Crystal  Symmetry  Theory  Bulk modulus B<sub>0</sub> [GPa]
Ta<sub>3</sub>W<sub>2</sub>Co  #123  HSE  250
WVN2  P-6  PET-MAD-S 1.6 (machine-learned potential)  316
MgZn<sub>3</sub>STe<sub>3</sub>  #38  PET-OMat-S (machine-learned potential)  42
CaAg<sub>4</sub>Sb<sub>2</sub>  #166  GGA-PBEsol  65
Ba4Cu  Pm-3m  SevenNet-0 (machine-learned potential)  16
PoTeCl<sub>2</sub>  #12  PET-MAD-S 1.6+D3(BJ) (machine-learned potential)  23
LaFe<sub>2</sub>C<sub>2</sub>  #139  MACE-MPA-0 (machine-learned potential)  145
La2SnTe  R-3m  GGA-PBEsol  53
ZrAgZn<sub>4</sub>  #216  MACE-MPA-0 (machine-learned potential)  80
In<sub>2</sub>GaAl<sub>2</sub>Sb<sub>5</sub>  #44  GGA-PBEsol  49
PtMoTe<sub>4</sub>  #187  rVV10  37
Ba<sub>3</sub>SrHf<sub>2</sub>SeS<sub>7</sub>  #1  GGA-PBEsol  30
InB4PSb3As  P1  GGA-PBEsol  99
HgZnSe<sub>2</sub>  #115  GGA-PBEsol  58
BaSnF4  Amm2  GGA-PBEsol  43
LaMn2Sb2  P-3m1  GGA-PBEsol  63
Cs<sub>2</sub>TeCl<sub>2</sub>Br<sub>4</sub>  #139  r²SCAN  12
Ga2SbSe  R-3m  r²SCAN  64
Y3Ru2Pt  P4/mmm  GGA-PBEsol  127
AgCu2Al  Pmm2  GGA-PBEsol  135
ThCr2Si2-type BaRu<sub>2</sub>As<sub>2</sub>  -  PET-OMAD-S (machine-learned potential)  77
MoAu<sub>3</sub>  #59  EAM (force field)  155
RbTe  #55  PET-OMAD-S (machine-learned potential)  15
In<sub>4</sub>HgSeTe<sub>2</sub>  #10  HSE  39